Calculated properties

formula & case & method & remark & result \\
\hline
clean Ir(111) surface & Co atom (in C11H10Co2O5; bonded to 4 C and Co, and to Ir of the surface) of the adsorbed product of the step CCTBA → CO* + C11H10Co2O5* (CCTBA dissociates at its Co-C bond), adsorption density 0.98 nm⁻² & RPBE ΔSCF on r2SCAN+rVV10 geometries & its lab check passed, but had no case like this; its calibration, in a metal, may not carry over; the product may have lower forms; less sure for a transition metal in a compound & Co 2p3/2 core-level binding energy (CLBE, Fermi-level reference, aligned to one measured peak) 778.66 eV \\
clean Co(0001) surface & surface Co atom (bonded to 9 Co, and to B and Cl of the adsorbate; 0.1 Å above the adsorbate-free surface's top heavy atom; one of 3 alike) beside the adsorbed product of the step BCl3 → BCl2* + Cl*, adsorption density 1.19 nm⁻² & RPBE ΔSCF on r2SCAN+rVV10 geometries & its lab check passed, but had no case like this; its calibration, in a metal, may not carry over; the product may have lower forms; about the mean of a spin-split line & Co 2p3/2 core-level binding energy (CLBE, Fermi-level reference, aligned to one measured peak) 778.22 eV \\
Si-terminated bare CoSi$_2$(111) surface (outermost trilayer Si-Co-Si) & surface Co atom (bonded to 7 Si, and to Si of the adsorbate; 0.6 Å below the adsorbate-free surface's top heavy atom) beside reacted SiI4 (split into I2Si (on Co and Si) and 2 × I (on Co and Si)), adsorption density 0.91 nm⁻² & PBEsol ΔSCF on r2SCAN+rVV10 geometries & its lab check passed, but had no case like this; its calibration, in a metal, may not carry over; other products may be lower & Co 2p3/2 core-level binding energy (CLBE, Fermi-level reference, aligned to one measured peak) 778.69 eV \\
bare monoclinic ZrO2(-111) & Co atom (bonded to 5 C and Co; one of 2 alike) of intact adsorbed dicobalt hexacarbonyl tert-butylacetylene, coverage 0.75 per nm² & PBEsol ΔSCF on r2SCAN+rVV10 geometries & its lab check passed, but had no case like this; its calibration, in a metal, may not carry over; at best metastable, as a reacted form is lower; less sure for a transition metal in a compound & Co 2p3/2 core ionization energy (relative to the vacuum level of the surface with no adsorbate, calibrated using one experimental peak) 785.36 eV \\